Calculated properties

Crystal	Case	Method	Remark	Result
aqueous conversion of [Cu(OH)2(H2O)3] (square pyramidal, doublet) to [Cu(OH)2(H2O)] (T-shaped, doublet)	water in the balanced reaction taken as liquid	LC-ωPBE-D3(BJ)/SMD//B3LYP-D4 with no outer waters	not checked against measurements	ΔG° at 25 °C 4.4 kJ/mol
amorphous HfO$_2$ surface with an OH density of 6.7 nm⁻²	reaction BuCCH → C6H9* + H* (by C-H scission; BuCCH = 1-hexyne), 10 Pa gas pressure, 1.19 nm² cell	transition-state theory on r²SCAN+rVV10	this method missed its lab check on sticking probabilities; one patch of a glass that a learned potential made; the product can fall back, so it assumes a further step that takes 1 s; with estimated vibrations	log₁₀ of the net reaction rate per surface site (s⁻¹) at 150 °C, side reactions ignored -12.1; log₁₀ of the net reaction rate per surface site (s⁻¹) at 250 °C, side reactions ignored -12.7; log₁₀ of the net reaction rate per surface site (s⁻¹) at 350 °C, side reactions ignored -13.0; log₁₀ of the net reaction rate per surface site (s⁻¹) at 450 °C, side reactions ignored -13.3
a C dangling bond (backed by three Si, a C adatom on the hollow site) near the interface of SiO2 on the polar faces of 4H-SiC (model 4)	0.5 Å into the amorphous SiO2 from interface 1, the Si face, (0001), of 4H-SiC against SiO2, total charge 0, reaction: C• + H2 → C-H + H	r2SCAN	one path at one site in one model; the released atom ends up bonded, not free; the same calculation in HSE06 missed its lab check	initial-state energy relative to the isolated neutral dangling bond and gas-phase H$_2$ 0.04 eV; apparent activation energy relative to the separated neutral dangling bond and gas-phase H$_2$ 0.48 eV; energy of the reaction-path end point relative to the neutral dangling bond and H$_2$ at infinite separation -2.19 eV; ΔE$_{rxn}$ (separated reactants → separated products) 0.08 eV
adsorbed CF$_3$COOH on amorphous SiO$_2$ at an OH coverage of 4.1 groups per nm²	molecularly adsorbed at 0.69 per nm²	RPBE-D3//r²SCAN+rVV10	the same calculation in r2SCAN+rVV10 missed its lab check; one small patch, and a learned potential made the glass; the surface is metastable, as it has a lower form	adsorption energy E$_{ads}$ (negative = exothermic) -0.77 eV